{"formula": "Rb₂TcI₆", "sg": "Fm3̄m, no. 225", "xc": "r2SCAN+rVV10", "formation energy [eV per atom]": -0.93}